DFT results

We ran RPBE//r2SCAN+rVV10 on the etch step (*O)2SnF2 + H2O(g) → (*O)SnF2(OH) + *OH (H2O breaking the Sn-O back bond; once the site has reacted with 1 HF; Sn in place of the reacting Si atom; the site also has a dative bond to *OH) on α-cristobalite SiO2 cut along the (101) plane and hydroxylated to 4.9 Q³ Si–OH groups per nm² (1.63 nm² cell) (remark: not checked against measurements; other bonds change too) and found that its energy of reaction from isolated reactants to product at the most favorable site sampled is -0.13 eV.